Simulation summary

When Zr2MnIr2CuAl2 (Fmm2) is calculated with GAM, the density of states N(E) averaged over approximately E_F ± 0.4 eV is 0.631 states/eV per atom.
When TiTa2CoAl8 (Pmm2, orthorhombic) is calculated with TASK, the density of states N(E) averaged over approximately E_F ± 0.4 eV is 0.440 states/eV per atom.